Q: What does r2SCAN give for tetragonal europium iridium silicide EuIrSi3 (I4mm)?
A: The principal EFG component Vzz at the Ir site is -8.21 ×10²¹ V/m² and the EFG asymmetry (Ir) is 0.00.